First-principles data

Q: What does HSE06 on r2SCAN geometries give for a Zn atom (bonded to 5 O; 3.72 Å from the defect) at an O vacancy holding two H (charge +2; as one H on metal and a hydroxyl; the missing O was bonded to 1 Ga and 3 Zn; nearest metals Ga at 1.7 Å, Zn at 2.3 Å, Zn at 2.8 Å, Zn at 3.0 Å and Zn at 3.4 Å) in a-GaZnO (Ga:Zn = 1:2) (remark: such values missed their lab check; a learned potential made the glass)?
A: The C_Q (e²qQ/h) of ⁶⁷Zn is -13.5 MHz.

Q: What does HSE06 on r2SCAN geometries give for a Zn atom (bonded to 5 O; 3.40 Å from the defect) at interstitial H (charge -1; as a hydroxyl; nearest metals Zn at 2.5 Å, Zn at 2.6 Å, Zn at 2.7 Å, Zn at 2.8 Å and Zn at 2.9 Å) in a-GaZnO (Ga:Zn = 1:5) (remark: such values missed their lab check; a learned potential made the glass; metals trap two of the electrons, and in HSE06 such forms are almost never as stable as charge +1; includes a lasting rearrangement of the glass; the sign means little, as η is near 1)?
A: The C_Q (e²qQ/h) of ⁶⁷Zn is -20.1 MHz.

Q: What does r²SCAN give for a Zn atom (bonded to 4 O; 3.81 Å from the defect) at an O vacancy (charge +2; the missing O was bonded to 2 Ga and 1 Zn; nearest metals Ga at 2.0 Å, Zn at 2.5 Å, Zn at 3.1 Å, Ga at 3.2 Å and Zn at 3.4 Å) in amorphous phase of In-Ga-Zn-O with 1:3:6 cation stoichiometry (remark: such values missed their lab check; a learned potential made the glass; includes a lasting rearrangement of the glass)?
A: The C_Q (e²qQ/h) of ⁶⁷Zn is -21.7 MHz and the η (EFG) is 0.69.

Task: estimate the r²SCAN result for a Zn atom (bonded to 3 O; to 4 O without the defect; 2.50 Å from the defect) at an O vacancy with one H 4.2 Å away (charge -1; as H on metal; the missing O was bonded to 2 In and 2 Zn; the metals nearest to the vacant site are In at 1.6 Å, Zn at 2.0 Å, Zn at 2.5 Å, In at 3.1 Å and Zn at 3.3 Å) in a-InZnO (In:Zn = 1:2) (remark: such values missed their lab check; a learned potential made the glass; it may ionize in a larger cell; metals trap two of the electrons, and in HSE06 such forms are almost never as stable as charge +1).
Answer: C_Q (e²qQ/h) of ⁶⁷Zn 40.4 MHz and η (EFG) 0.28

Task: estimate the HSE06 on r2SCAN geometries result for a Zn atom (bonded to 3 O; to 4 O without the defect; 2.35 Å from the defect) at an O vacancy with one H 2.3 Å away (charge -1; as H on metal; the missing O was bonded to 1 In and 4 Zn; the metals nearest to the vacant site are Zn at 1.5 Å, Zn at 1.7 Å, Zn at 2.0 Å, Zn at 2.4 Å and In at 2.4 Å) in a-InZnO (In:Zn = 1:5) (remark: such values missed their lab check; a learned potential made the glass; it may ionize in a larger cell; metals trap two of the electrons, and in HSE06 such forms are almost never as stable as charge +1).
Answer: C_Q (e²qQ/h) of ⁶⁷Zn 32.8 MHz

Task: estimate the r²SCAN result for a Zn atom (bonded to 4 O; 3.26 Å from the defect) at an O vacancy holding one H (charge -1; as H on metal; the missing O was bonded to 2 In and 2 Zn; nearest metals In at 1.4 Å, In at 2.3 Å, Zn at 2.4 Å, Zn at 3.1 Å and Zn at 3.1 Å) in amorphous phase of In-Ga-Zn-O with 2:1:3 cation stoichiometry (remark: such values missed their lab check; a learned potential made the glass; it may ionize in a larger cell; metals trap two of the electrons, and in HSE06 such forms are almost never as stable as charge +1).
Answer: C_Q (e²qQ/h) of ⁶⁷Zn 31.4 MHz and η (EFG) 0.18

Q: What does LAK on r2SCAN geometries give for a Zn atom (bonded to 4 O; 3.17 Å from the defect) at interstitial H (charge +1; as a hydroxyl; nearest metals Zn at 2.4 Å, Zn at 2.5 Å, In at 2.6 Å, In at 2.9 Å and Zn at 2.9 Å) in amorphous In-Zn oxide (In:Zn = 1:3) (remark: such values missed their lab check; a learned potential made the glass; includes a lasting rearrangement of the glass)?
A: The C_Q (e²qQ/h) of ⁶⁷Zn is -9.6 MHz.

Q: What does LAK on r2SCAN geometries give for a Zn atom (bonded to 4 O; 3.57 Å from the defect) at an O vacancy (charge +2; the missing O was bonded to 2 Ga and 2 Zn; nearest metals Ga at 1.9 Å, Zn at 2.2 Å, Zn at 2.3 Å, Ga at 3.3 Å and Zn at 3.6 Å) in amorphous Ga-Zn oxide (Ga:Zn = 1:1) (remark: such values missed their lab check; a learned potential made the glass; includes a lasting rearrangement of the glass)?
A: The C_Q (e²qQ/h) of ⁶⁷Zn is 35.2 MHz.

Q: What does LAK on r2SCAN geometries give for a Zn atom (bonded to 5 O; 2.81 Å from the defect) at an O vacancy with one H 2.7 Å away (charge -1; as H on metal; the missing O was bonded to 1 In and 3 Zn; the metals nearest to the vacant site are Zn at 1.6 Å, Zn at 1.8 Å, In at 2.0 Å, Zn at 2.2 Å and Zn at 3.1 Å) in amorphous phase of In-Ga-Zn-O with 5:1:6 cation stoichiometry (remark: such values missed their lab check; a learned potential made the glass; it may ionize in a larger cell; metals trap two of the electrons, and in HSE06 such forms are almost never as stable as charge +1)?
A: The C_Q (e²qQ/h) of ⁶⁷Zn is 29.0 MHz.

Task: estimate the LAK on r2SCAN geometries result for a Zn atom (bonded to 4 O and 1 H; to 5 O without the defect; 1.93 Å from the defect) at an O vacancy with one H 3.9 Å away (charge -1; as H on metal; the missing O was bonded to 2 Ga and 2 Zn; the metals nearest to the vacant site are Ga at 1.4 Å, Ga at 1.7 Å, Ga at 2.1 Å, Ga at 3.0 Å and Ga at 3.6 Å) in a-GaZnO (Ga:Zn = 5:1) (remark: such values missed their lab check; a learned potential made the glass; metals trap two of the electrons).
Answer: C_Q (e²qQ/h) of ⁶⁷Zn -12.2 MHz

Q: What does LAK on r2SCAN geometries give for a Zn atom (bonded to 4 O; 3.50 Å from the defect) at interstitial H (charge -1; as H on metal; nearest metals In at 1.8 Å, Zn at 2.6 Å, In at 3.1 Å, Zn at 3.1 Å and Zn at 3.1 Å) in amorphous In-Zn oxide (In:Zn = 1:1) (remark: such values missed their lab check; a learned potential made the glass; usually not the lowest form at this charge)?
A: The C_Q (e²qQ/h) of ⁶⁷Zn is -19.6 MHz.